DFT results

Within r2SCAN+D4, Hg2Zn3S4Se in #8 is found to have a hole mass (harmonic mean over directions) of 0.284 m_e. Within r²SCAN, K3Na3Cd3Sn2PbS12 in C2 is found to have a hole mass (harmonic mean over directions) of 0.975 m_e, a median energy of the optical transitions of 6.058 eV and an energy of mixing from KNaCdSnS4 and KNaCdPbS4 in the I-4 structure of 0.321 meV/atom. Within r²SCAN, Cs3RbTe2Cl8Br4 in P-4m2 is found to have a hole mass (harmonic mean over directions) of 1.449 m_e and an energy of mixing from Cs2TeCl4Br2 and Rb2TeCl4Br2 in the I4/mmm structure of 0.831 meV/atom. FrNaS in Cmcm was studied in r2SCAN+rVV10 (remark: doubtful), where its hole mass (harmonic mean over directions) equals 1.221 m_e. TlKS in #62 was studied in r²SCAN, where its hole mass (harmonic mean over directions) equals 1.876 m_e and its median energy of the optical transitions equals 4.624 eV. Within LDA, Y6TaNbO14 in #5 is found to have a hole mass (harmonic mean over directions) of 1.727 m_e. MgCdZnTe3 in #44 was studied in r²SCAN, where its hole mass (harmonic mean over directions) equals 0.312 m_e. WMoS3Se in Pmn21 was studied in rVV10, where its hole mass (harmonic mean over directions) equals 0.785 m_e. Within HSE, a 2D form of CaPb2O2Cl2 in #12 (layer number N = 1) (remark: doubtful) is found to have a hole mass (harmonic mean over directions) of 6.758 m_e. Pb2Sb2O4ICl in #38 was studied in r²SCAN, where its hole mass (harmonic mean over directions) equals 2.244 m_e, its shear modulus (Hill average) equals 21.63 GPa, its Young's modulus (Hill average) equals 55.21 GPa, its energy of mixing from PbSbO2I and PbSbO2Cl in the Cmcm structure equals 15.81 meV/atom, its Poisson's ratio (Hill average) equals 0.277 and its longitudinal speed of sound in a polycrystal equals 3.160 km/s. Li2SrAsH in #63 was studied in GGA-PBEsol, where its hole mass (harmonic mean over directions) equals 0.359 m_e, its shear modulus (Hill average) equals 30.46 GPa, its Young's modulus (Hill average) equals 72.78 GPa, its Poisson's ratio (Hill average) equals 0.195, its longitudinal speed of sound in a polycrystal equals 4.781 km/s and its transverse speed of sound in a polycrystal equals 2.944 km/s. Within r²SCAN, Sn2HgO2Cl2 in #12 is found to have a hole mass (harmonic mean over directions) of 1.217 m_e, a shear modulus (Hill average) of 9.04 GPa, a Young's modulus (Hill average) of 23.85 GPa, a Poisson's ratio (Hill average) of 0.319, a longitudinal speed of sound in a polycrystal of 2.431 km/s and a transverse speed of sound in a polycrystal of 1.254 km/s.